Calculations on Ag2Zn2TeO6 (#12) with r²SCAN+rVV10 yield a directionally averaged hole effective mass (harmonic mean) of 1.651 m0.

With r²SCAN+D3(BJ), we obtain for the point defect Sn_Al in CaScAu4Al2 (#166) (1 in every 8 substituted) a substitution energy E_sub of 0.26 eV.

With r²SCAN+SOC, we obtain for the (100) surface of CsRbH2Cl4 (I422) (7.2 Å film) (remark: doubtful: it includes the strain energy of another functional's geometry) an E_surf of 0.10 J/m².

With r2SCAN, we obtain for Ta9Pd25Si2 (#71) (intermediate defect pair) a closest separation of the Si atom pair of 3.909 angstrom.

With r²SCAN+SOC, we obtain for ScPtAg (1 0 0) (#129) (8.7-Å-thick slab) a vacuum work function of 3.77 eV.

Calculations on Hf4IrAu (#123) with SevenNet-0 (machine-learned potential) yield a formation energy per atom of -0.56 eV per atom.

Calculations on BaCaCdAsBi (1 0 0) (#36) (4.6-Å-thick slab) with PET-OMAD-S (machine-learned potential) yield an E_surf of 0.57 J/m².

With TM, we obtain for In substituting for Al in Ca2MgAl3 (R-3m) (1 in 24) (remark: doubtful: it includes the strain energy of another functional's geometry) a substitution energy E_sub of -0.24 eV.

With SevenNet-0 (machine-learned potential), we obtain for the point defect Pb_In (site 2 of 2) in Zn3In2Se6 (#146) (1 in every 6 substituted) a substitution energy E_sub of 0.86 eV.

With PBEsol+DMFT, we obtain for VCo8 (#139) a calculated energy band gap of 0.00 eV.

Calculations on ordered Mg0.5Zn0.5Sc2Ag (#166) with PBEsol yield a DOS near E_F (about ±0.4 eV) of 1.048 states/eV per atom.

Calculations on the (110) surface of Ba3ZnN2O (P4/mmm) (5.7 Å film) with r²SCAN+SOC yield an electron affinity of 1.22 eV.